hybrid DFT (HSE06) run on cubic Na3Sb (No. 225), +1% strain along [001], no Poisson relaxation finished: computed VBM–CBM gap = 1.04 eV [measured: Na3Sb (hexagonal, Na3As type, P63/mmc): band gap = 1.1 eV (n-type)]
HSE03 run on Sc3InN4 (No. 139), at 6 gigapascals finished: computed VBM–CBM gap = 1.35 eV